Calculated properties

Crystal, Symmetry, System, Theory, Remark, M_tot per cell [μ_B]
SiSTe, P-1, "Al_Si, 1-in-12 replacement", r²SCAN+D3(BJ), doubtful, 0.999
CaI2 (calcium iodide), R-3m, "Te_I, 1-in-24 replacement", r²SCAN+D3(BJ), -, 1
LaAuS2 (lanthanum gold sulfide), Pc, "As_S (next to 2 Au), 1-in-16 replacement", TASK, -, 0.999
H6AsNO4, I-42d, "Si substituting for As, 1 in 4", PBEsol, -, 1